First-principles data

Zr6ZnS2 in Pnnm by DFT-r2SCAN -> Zr 4d orbital occupancy per atom 3.2, normalized first moment of the occupied Zr 4d projected density of states about E_F -1.67 eV, Zn 3d orbital occupancy per atom 9.9, normalized first moment of the occupied Zn 3d projected density of states about E_F -7.13 eV, S 3p orbital occupancy per atom 4.5, normalized first moment of the occupied S 3p projected density of states about E_F -5.71 eV